Calculated properties

r2SCAN meta-GGA predicts that a Zn atom (bonded to 4 O; 3.98 Å from the defect) at an O vacancy (charge 0; the missing O was bonded to 5 Zn; nearest metals Zn at 1.9 Å, Zn at 2.0 Å, Zn at 2.1 Å, Zn at 2.4 Å and Zn at 2.6 Å) in amorphous Ga-Zn oxide (Ga:Zn = 1:5) (remark: not checked against measurements; a learned potential made the glass; with the core hole its sign may differ) has an initial-state Zn 1s core-level binding energy shift relative to the Zn average in the defect-free film of 0.23 eV and an initial-state contribution to the Zn 1s binding energy shift, referenced to the same atom with no defect present of 0.36 eV.

r2SCAN meta-GGA gives a Zn atom (bonded to 4 O; 2.78 Å from the defect) at an O vacancy (charge +2; the missing O was bonded to 1 In and 3 Zn; nearest metals Zn at 2.1 Å, Zn at 2.1 Å, In at 2.5 Å, Zn at 2.8 Å and In at 3.3 Å) in non-crystalline In-Zn oxide of metal composition In:Zn = 1:3 (remark: not checked against measurements; a learned potential made the glass; without the cell's charged background, about 0.2 eV higher per unit of positive charge; with the core hole its sign may differ) an initial-state Zn 1s core-level binding energy shift relative to the Zn average in the defect-free film of 0.59 eV and an initial-state contribution to the Zn 1s binding energy shift, referenced to the same atom with no defect present of 0.48 eV.

r2SCAN meta-GGA gives a Zn atom (bonded to 4 O; 3.82 Å from the defect) at an O vacancy with one H 3.8 Å away (charge -1; as H on metal; the missing O was bonded to 1 In, 1 Ga and 2 Zn; the metals nearest to the vacant site are Zn at 1.6 Å, In at 1.6 Å, Zn at 2.1 Å, Zn at 2.4 Å and Ga at 2.9 Å) in amorphous In-Ga-Zn oxide (In:Ga:Zn = 1:1:4) (remark: not checked against measurements; a learned potential made the glass; it may ionize in a larger cell; metals trap two of the electrons, and in HSE06 such forms are almost never as stable as charge +1; without the cell's charged background, about 0.2 eV higher per unit of positive charge; with the core hole its sign may differ) an initial-state Zn 1s core-level binding energy shift relative to the Zn average in the defect-free film of -0.17 eV and an initial-state contribution to the Zn 1s binding energy shift, referenced to the same atom with no defect present of 0.02 eV.

r2SCAN meta-GGA gives a Zn atom (with a share of the trapped electrons; neighbours O at 1.96, 2.03 and 2.06 Å; nearest metal Zn at 2.50 Å; 1.63 Å from the defect) at an O vacancy (charge 0; the missing O was bonded to 1 In and 2 Zn; nearest metals Zn at 1.6 Å, Zn at 1.6 Å, In at 2.1 Å, Zn at 2.8 Å and In at 3.0 Å) in amorphous multicomponent oxide with In, Ga and Zn cations in a mole ratio of 1:1:2 (remark: not checked against measurements; a learned potential made the glass; with the core hole its sign may differ) an initial-state Zn 1s core-level binding energy shift relative to the Zn average in the defect-free film of 0.63 eV and an initial-state contribution to the Zn 1s binding energy shift, referenced to the same atom with no defect present of 0.93 eV.